Simulation summary

| compound | symmetry | case | theory | remark | result |
|---|---|---|---|---|---|
| HfNb<sub>2</sub>C<sub>2</sub>(103) surface | Immm | - | r²SCAN | - | work function φ 3.9 eV |
| Pb<sub>4</sub>Zr<sub>3</sub>TiO<sub>12</sub> | I4mm | Sn in an interstitial position | r²SCAN, against HSE06's band edges | - | donor level below the CBM 0.16 eV; deepest defect level measured from the nearest band edge 0.94 eV |
| Pt<sub>5</sub>B<sub>2</sub>(20-1) surface | C2/c | - | r²SCAN+rVV10 | - | work function φ 5.7 eV |
| BiGa35Se36 | P3m1 | - | HSE06+D3 | - | calculated band gap with SOC 1.01 eV; ρ 5.29 g/cm³; decomposition energy (negative if stable) 28 meV atom⁻¹ |
| Sr<sub>5</sub>W<sub>3</sub>O<sub>14</sub> | Aea2 | Ti-on-Sr substitution | the study of a defect in HSE06 (with r²SCAN's lattice and size correction) | - | depth of the deepest CTL from the closest band edge (HSE06 hybrid functional) 0.77 eV |
| Ba8Nb7VO28 | Cm | - | r²SCAN | - | magnetization M 0.0 μB per atom |
| TaRuSi | Ima2 | - | r²SCAN | - | adsorption energy E<sub>ads</sub> of H at the r2SCAN level -0.91 eV; ΔE_OH* (r2SCAN) -1.763 eV; E<sub>ads</sub>(H) − E<sub>ads</sub>(OH) (r²SCAN) 0.86 eV |
| ZrIn<sub>2</sub>Ga(101) surface | I4/mmm | - | the study of adsorption in HSE06 (starting from r²SCAN's structures) | - | HSE06 adsorption energy of H -0.095 eV |
| Pt<sub>5</sub>In | Cmmm | - | r²SCAN | - | bulk modulus 234 GPa |
| Mg<sub>2</sub>Zr<sub>3</sub>TiC<sub>2</sub> | P3m1 | - | r²SCAN | - | heat of formation -0.5 eV/atom |
| BaGeTeO<sub>6</sub> | P312 | - | DD-r²SCANH with spin-orbit coupling | - | excess of the smallest direct bandgap over the fundamental bandgap at the DD-r2SCANH level 0.15 eV |
| InTeS | P21/c | (010) surface | r²SCAN+rVV10 | - | surface energy per unit area 0.4 J m-2 |
| SrNi<sub>2</sub>Ge<sub>2</sub>(001) surface | I4/mmm | slab: large | the study of adsorption in BEEF-vdW (on RPBE's structures) | - | BEEF-vdW error estimate for E<sub>ads</sub>(S) 0.22 eV |
| CeIrSi<sub>2</sub>(001) surface | Cmcm | - | r²SCAN | - | adsorption energy E<sub>ads</sub> of H at the r2SCAN level -0.55 eV; adsorption energy E<sub>ads</sub> of S at the r2SCAN level -2.24 eV; r²SCAN adsorption energy difference ΔE_H* − ΔE_S* 1.70 eV |
| Sr3SiO | Pnma | P on Si's site | a hydrogen-like model (on r²SCAN+rVV10's band mass) | a hydrogen-like estimate | HSE06 donor ionization energy 0.00 eV; depth of the deepest CTL from the closest band edge (HSE06 hybrid functional) 0.00 eV |
| YCu<sub>9</sub>Si<sub>2</sub> | I4<sub>1</sub>/amd | - | r²SCAN | - | heat of formation -0.2 eV/atom |